First-principles data

excess sulfur atom in a-W2N, in one cell, at the highest saddle of the easiest endless path, with nearby atoms W 2.29, W 2.35, W 2.38, W 2.40, W 2.40, N 2.48, N 2.59 Å away, without zero-point energy; PBEsol on rescaled r2SCAN geometries (remark: not checked against measurements; the glass itself settled at a saddle, which makes this unsure; a cell of the glass isn't fully settled; the settled glass's own saddles weren't calculated, which makes the barrier unsure; for H in metallic glasses such barriers are mostly above the measured ones; a learned potential made the glass); permeability activation energy E_Φ per atom referenced to ³S2(g) 2.04 eV
fcc Cu Σ5(310)[001] STGB (Al on a host site at the boundary), one Al atom per 0.20 nm² of boundary, pulled along its normal at 0 K with the lateral lattice held, 40-site bicrystal 3.6 Å across at its narrowest with boundaries 12 Å apart, strain counted from the clean bicrystal's length, tension positive; r2SCAN; normal stress at 18% elongation 18.5 GPa; normal stress at 19.5% elongation 19.1 GPa; normal stress at 20.25% elongation 19.2 GPa
α-Al2O3 in R-3c, tellurium dopant on an oxygen site, net spin 0 μB at charge +2 and 1 μB at charge +1; HSE06 (remark: such values missed their lab check); Franck–Condon relaxation energy in charge state +2 after a vertical transition from charge state +1 1.68 eV; Huang–Rhys factor in charge state +2, starting from the geometry of charge state +1 31; effective vibrational energy ħΩ of the charge +2 state along the +2/+1 configuration coordinate 46 meV; Franck–Condon relaxation energy in charge state +1 after a vertical transition from charge state +2 1.83 eV; Huang–Rhys factor in charge state +1, starting from the geometry of charge state +2 39; effective vibrational energy ħΩ of the charge +1 state along the +2/+1 configuration coordinate 40 meV
amorphous Ga-Zn oxide (Ga:Zn = 2:1), O atom (bonded to 2 Ga and 1 Zn; 3.83 Å from the defect) at interstitial H (charge -1; as a hydroxyl; nearest metals Ga at 2.4 Å, Ga at 2.6 Å, Ga at 2.9 Å, Zn at 3.0 Å and Ga at 3.1 Å); HSE06 on r2SCAN geometries (remark: such values missed their lab check; a learned potential made the glass; metals trap two of the electrons); nuclear quadrupole coupling constant C_Q of ¹⁷O 5.74 MHz
hydroxylated m-ZrO2(001) with 7.5 bridging OH/nm², band of the bend of OH bonded to two Zr (mixed with the rock of CH3 bonded to Si; the lower in wavenumber of 2 such; 3 modes per cell) at the reacting site after the step O-H* + SiMe3(NMe2) → O-SiMe3* + HNMe2, 1.1 nm² cell; PBEsol (remark: such values missed their lab check in r2SCAN+rVV10; the product may have lower forms; less sure, as it couples to atoms that were held); intensity-weighted average harmonic wavenumber 681 cm^-1
C2H6 on the 2×1 Si(100) surface, each dimer half NH2- and half H-terminated, with the NH2 ends all on one side of the row, coverage 0.85 per nm², intact; r2SCAN+rVV10; shortest nonbonded distance from C of the adsorbed species to H of the substrate surface 2.81 Å; largest adsorption-induced change in C-H bond length 0.003 Å; largest C-C bond length change upon adsorption 0.001 Å
*IrH(PF3)4 → *Ir(PF3)4 + *H on PF3*-precovered Ir(111), 1.9 PF3* nm⁻², 1.61 nm² cell; RPBE//rev-vdW-DF2 (remark: any barrier to entering the layer is left out; no saddle, as the path falls straight to the products; further bonds break past the saddle); peak energy of the proposed reaction pathway with respect to the gaseous reactant 1.77 eV
In-Zn-O in the amorphous phase (In:Zn at. ratio 5:1), O atom (bonded to 3 In and 1 Zn; 2.68 Å from the defect) at an O vacancy with one H 2.3 Å away (charge -1; as H on metal; the missing O was bonded to 1 In and 2 Zn; the metals nearest to the vacant site are Zn at 1.5 Å, Zn at 1.6 Å, In at 1.8 Å, In at 3.0 Å and In at 3.7 Å); r2SCAN (remark: such values missed their lab check; a learned potential made the glass; it may ionize in a larger cell; metals trap two of the electrons, and in HSE06 such forms are almost never as stable as charge +1); nuclear quadrupole coupling constant C_Q of ¹⁷O -2.06 MHz; η_Q 0.57
H/GaN(0001), with the reaction site excluded from the H coverage, reaction NH3(g) + C2H5* → NH2* + C2H6(g) (exchange with a surface group; the molecule's H atom bonds to the surface group's C atom, and the rest of the molecule stays on the surface) at a surface Ga atom, H on three top atoms in four, a neighbouring Ga bears H, 1.05 nm² cell; transition-state theory on rev-vdW-DF2//r2SCAN+rVV10 (remark: not checked against measurements; the barrier may be largely the molecule's release from another site); decadic logarithm of the rate per available site in 1/s, from the gas phase over the barrier, at 1 Torr and 700 °C 3.4; decadic logarithm of the rate per available site in 1/s, from the gas phase over the barrier, at 1 Torr and 900 °C 3.3; decadic logarithm of the rate per available site in 1/s, from the gas phase over the barrier, at 1 Torr and 1100 °C 3.2; log10 k_ads→TS (k in s⁻¹) at 700 °C 5.6; log10 k_ads→TS (k in s⁻¹) at 900 °C 6.8; log10 k_ads→TS (k in s⁻¹) at 1100 °C 7.7
Br-covered Nb(110) at a coverage of 4.3 Br atoms/nm², starting from the clean surface, 0.92 nm² cell; RPBE//r2SCAN+rVV10 (remark: r2SCAN+rVV10 missed its lab check on level shifts); work function 3.96 eV; shift in work function (ΔΦ) caused by the surface modification -0.42 eV
Rh(CH2CHCH2)(CO)2* dissociation to Rh(CH2CHCH)(CO)2* and H* on the Al/Rh-terminated RhAl(110) surface with 15.8 preadsorbed Rh atoms per nm², 1.01 nm² cell; r2SCAN+rVV10//rev-vdW-DF2 (remark: the same calculation in rev-vdW-DF2 missed its lab check on clean surfaces' barriers); transition-state energy relative to the gas-phase reactant -4.04 eV; change in transition-state energy from the clean surface, with both energies relative to the gas -1.81 eV
Al3Ru2 in I4/mmm, Os2Al3-type structure, in shear on (010) along [100], other stresses relaxed; RPBE; true (Cauchy) shear stress when sheared by 1.4% 1.66 GPa; true (Cauchy) shear stress when sheared by 3.5% 4.12 GPa; true (Cauchy) shear stress when sheared by 7% 7.99 GPa; true (Cauchy) shear stress when sheared by 10.5% 11.4 GPa; true (Cauchy) shear stress when sheared by 14% 14.4 GPa; true (Cauchy) shear stress when sheared by 17.5% 17.1 GPa
AlSb in F-43m, Cd_Al at the Al core of the 30° Shockley partial dislocation, Burgers vector 1/6⟨112⟩, line along ⟨110⟩, glide plane (111), core structure: glide set, with its core atoms paired along the line, one defect per 17.5 Å of line; r2SCAN (remark: this method missed its lab check in Si; includes the potential of a charged line, which depends on the cell); E_b to the dislocation (q = -1, E_b > 0 attractive) 0.11 eV
SiH4 adsorbed on Si-terminated PtSi(011) (b < a < c) precovered with 6.3 Cl nm⁻², 1.58 nm² cell; rev-vdW-DF2; intramolecular Si–H bond length of the adsorbed species 1.49 Å
added Re atom in a-Ti35Al15N50, relaxed from the largest voids, mean over sites; PBEsol on r2SCAN geometries (remark: the same calculation in r2SCAN missed its lab check; a learned potential made the glass; single hops understate the barrier to diffusion); minimum migration energy for one hop 1.91 eV; E_sol at the TS of the minimum-barrier hop (vs. bulk Re) 3.63 eV
hydrogenated amorphous Si network (H12Si108) in which 10% of the atoms are H, reaction Si-Si + HBr → Si-Br + H-Si of one molecule with one Si-Si bond, at one 2.43 Å bond picked for a low transition state, with the attacked Si bonded to 4 Si, and the leaving Si to 4 Si at angles of 94°, 104° and 126° to the bond; r2SCAN+rVV10 (remark: this method missed its lab check on reaction energies; a learned potential made the glass; other bonds change too; some cells of the glass have a lower form); Δ_rG at 25 °C and gas partial pressures of 1 bar each -0.09 eV; Δ_rG at 400 °C and gas partial pressures of 1 bar each 0.44 eV; Δ_rG at 900 °C and gas partial pressures of 1 bar each 1.12 eV
4H-SiC(0001) slab with one OH adsorbed on every first-layer Si atom, band of the O-H stretch of hydrogen-bonded OH bonded to Si (the 2nd highest in wavenumber of 3 such; one mode per cell) at the reacting site after the step O-H* + Hf(NMe2)4 → O-Hf(NMe2)3* + HNMe2, 1.0 nm² cell; r2SCAN+rVV10 (remark: an idealized termination; the product may have lower forms); ω_harm 3477 cm^-1; ν̃_harm with H replaced by ²H 2535 cm^-1
the reactant complex of the gas-phase protolysis NiCl2 + PH3 → Ni(PH2)Cl + HCl, triplet; ωB97X-D3(BJ); S − ΣS(free reactants) at 298 K, 1 bar -115.2 J/(mol K); sum of Hirshfeld charges on the atoms of the first reactant -0.31 e; spin density summed over the first reactant's atoms 1.89
hydroxylated anatase TiO2(001), with 4.7 terminal OH per nm², surface Ti atom (bonded to 4 O, and to O of the adsorbate; 1.5 Å below the adsorbate-free surface's top heavy atom) beside the adsorbed product of the step OH* + tBuOH → OtBu* + H2O, coverage 0.78 per nm²; r2SCAN ΔSCF on r2SCAN+rVV10 geometries (remark: the real surface's full reconstruction is left out; the product may have lower forms; less sure for a transition metal in a compound); Ti 2p3/2 chemical shift referenced to the substrate's own Ti 2p3/2 line -0.37 eV; Ti 2p3/2 XPS shift due to initial-state effects, measured from the substrate's own peak -0.58 eV; core-hole screening contribution to the Ti 2p3/2 BE shift relative to the substrate signal 0.21 eV
reaction Hf(N(CH3)2)2CpN* → Hf(N(CH3)2)CpN* + N(CH3)2* on Hf/N-terminated HfN(100); harmonic transition-state theory on rev-vdW-DF2 (remark: this method missed its lab check on barriers); log10 of the rate constant of the forward reaction in s⁻¹ at 200 °C 9.7; log10 of the rate constant of the forward reaction in s⁻¹ at 300 °C 10.3; log10 of the rate constant of the forward reaction in s⁻¹ at 400 °C 10.7; log₁₀(k_−1/s⁻¹), reverse step, per site with θ = 1 for each reacting adsorbate, T = 300 °C 5.4
pre-reactive complex for the oxidative addition reaction RhCl(PF3) + HF → RhHClF(PF3) in the gas phase, triplet; ωB97M-V//ωB97X-D3(BJ) (remark: not checked against measurements); enthalpy change from the free reactants at 298 K -47.2 kJ mol⁻¹
amorphous In-Ga oxide (In:Ga = 1:5), Ga atom (neighbours O at 1.81, 1.84, 1.85 and 1.88 Å; nearest metal Ga at 2.99 Å; 2.52 Å from the defect) at interstitial H (charge +1; as a hydroxyl; nearest metals Ga at 2.3 Å, Ga at 2.5 Å, Ga at 2.7 Å, In at 2.9 Å and In at 3.1 Å); r2SCAN ΔSCF (remark: not checked against measurements; a learned potential made the glass; without the cell's charged background, about 0.2 eV higher per unit of positive charge); Ga 2p chemical shift in binding energy, referenced to the average of all Ga sites in the defect-free film -0.03 eV
aqueous cleavage of the B-O bond of B(OH)F-OSi(OH)3 (a cluster model of borosilicate glass) by F⁻ with NH4⁺, 3 further explicit waters, etchant at 1 mol/L, its parts already together, associative path; LC-ωPBE-D3(BJ)/SMD//B3LYP-D4 (remark: this method missed its lab check; the change with temperature is unreliable; rough, as its top isn't a saddle); log10 k (Eyring, per bond, k in s⁻¹, 80 °C, 1 M preassociated etchant) 0.6
O in-diffusion at Co/Si-terminated CoSi(100), the most weakly bound atom of an adsorbed layer of 5.1 O atoms/nm² (4 per cell), with the others left on the surface, from its most stable site up to 2.15 Å deep to that 2.15 to 4.3 Å deep; r2SCAN+rVV10 on rescaled rev-vdW-DF2 geometries (remark: not checked against measurements; the slab may have a lower magnetic state; magnetic, but relaxed without spin; not the effective barrier, as the route passes a lower minimum that would trap the atom); energy of the saddle point relative to the starting site, without zero-point energy 2.51 eV
P at an W site in a-W2C, mean over sites; r2SCAN (remark: not checked against measurements; a learned potential made the glass; only 2 sites gave a value; sites were chosen for an easy hop of the host's atom); binding energy with an adjacent tungsten vacancy, positive when binding is favorable -0.75 eV
Zn7MgSe8 in F-43m, arsenic dopant on a magnesium site, an ordered alloy; r2SCAN with HSE06 band edges (remark: a charge may not be stable; the host's gap may be too narrow); (2+/1+) level relative to the valence band maximum 0.29 eV; (2+/1+) level's depth below the conduction band minimum 2.20 eV
a-As2Se3, one CO molecule, at one cell's lowest site, centred 2.88 Å from the nearest atom of the undisturbed glass, closest contact O to Se 3.19 Å, at rest; r2SCAN+rVV10 (remark: a learned potential made the glass); harmonic wavenumber ν̃ of the highest-frequency guest mode in a rigid glass matrix 2140 cm^-1; 2nd highest harmonic eigenfrequency of the guest with the glass immobilised 150 cm^-1; harmonic vibrational frequency of the guest's 3rd highest mode with the glass atoms frozen 140 cm^-1; 4th highest harmonic normal-mode frequency of the gas species with the glass network fixed 130 cm^-1; 5th highest harmonic normal-mode frequency of the gas species with the glass network fixed 90 cm^-1; 6th highest harmonic normal-mode frequency of the gas species with the glass network fixed 70 cm^-1
clean m-HfO2(001), surface O atom (bonded to 2 Hf, and to Ta of the adsorbate; 0.1 Å above the adsorbate-free surface's top heavy atom) beside reacted Ta(NMe2)5 (split into C8H24N4Ta (on Hf and O) and C2H6N (on Hf)), coverage 0.95 per nm²; r2SCAN ΔSCF on r2SCAN+rVV10 geometries (remark: its lab check passed, but had no case like this; the surface is metastable, as it has a lower form; includes a rearrangement of the slab; other products may be lower); E_B(O 1s) (adsorbate-free surface E_vac = 0, calibrated to one experimental line) 536.06 eV; O 1s chemical shift referenced to the substrate's own O 1s line 0.01 eV; O 1s XPS shift due to initial-state effects, measured from the substrate's own peak 0.13 eV; core-hole screening contribution to the O 1s BE shift relative to the substrate signal -0.12 eV
bromellite (BeO), hydrogen interstitial complexed with a boron dopant on a beryllium site, charge -4, C1 symmetry, local vibrational mode: the highest of 2, mainly a stretch of B-H; r2SCAN (remark: the structure may be metastable in r2SCAN); change in harmonic wavenumber upon deuteration at the defect's H site -769.3 cm^-1; harmonic H/D frequency ratio with the defect's H replaced by D 1.363; isotopic shift Δν in the harmonic approximation (¹⁰B relative to ¹¹B at the B atom of the defect) 10.0 cm^-1
single oxygen vacancy near the interface between (100)-oriented orthorhombic HfO2 and the amorphous SiO2 beneath it, 5.7 Å into the orthorhombic HfO2 from interface 2, at a site bonded to 3 Hf; HSE06 (remark: one site in one model; this method missed its lab check); ε(+1/0) above the valence band of orthorhombic-phase HfO2 4.08 eV; trap depth ε(+1/0) below the o-HfO2 CBM 1.95 eV; (+1/0) charge transition level above the a-SiO2 VBM 4.48 eV; (+1/0) charge transition level below the CBM of amorphous SiO2 2.99 eV; ε(0/-2) above the valence band of orthorhombic-phase HfO2 5.32 eV; trap depth ε(0/-2) below the o-HfO2 CBM 0.71 eV
hexagonal La2O3, oxygen vacancy complexed with a fluorine dopant on an oxygen site, in its lowest form at each charge; DD-r2SCAN (remark: the spin is unsure; the supercell may bias an open shell's anisotropy; not checked against measurements); minimum principal component of the elastic dipole tensor, charge state -3, Fermi level at the valence band maximum (positive for expansion) 5.1 eV; P_2 (principal elastic dipole components ordered P_1 ≤ P_2 ≤ P_3, positive = expansive), q = -3, E_F = E_VBM 16.4 eV; largest principal value of the elastic dipole tensor in charge state -3 with the Fermi level at the VBM (positive for lattice expansion) 19.1 eV
unsupported 6-cation-layer ZrO2 (-111) slab cleaved from the monoclinic P21/c phase, with 2 H2O taken up on each face, doped with 1 Si for Zr per 44 Å² cell, dopants in the second cation layer; r2SCAN+rVV10 (remark: not checked against measurements); solution energy with α-cristobalite consumed and monoclinic ZrO2 released 1.565 eV per Si